First-principles data

formula	case	theory	remark	Bader charge of Ni [e]	net spin moment [μ_B]
added Ni atom in a-Y2O3	q = +1, average of the lowest-energy sites of the cells	r2SCAN meta-GGA	a learned potential made the glass	0.56	1